First-principles data

1. hexagonal Sn6SiO8 in P6_3mc, -1.6% biaxial strain in the (0001) plane: DFT (PBEsol) strain normal to the (0001) plane 0.849 %
2. rhombohedral OsIrLi2O6 in R-3, -1% biaxial strain in the (0001) plane: DFT (PBE) strain normal to the (0001) plane 1.058 %